DFT results

Li3RhH4 in I4/mmm; r2SCAN meta-GGA; V/N 7.6 Å3/atom